{"compound": "ordered Al0.75Ga0.25P0.5As0.5", "space_group": "Fmm2, No. 42", "method": "GFN1-xTB (tight binding)", "energy of mixing from Al2PAs and Ga2PAs in the P-4m2 structure [meV/atom]": -30.48}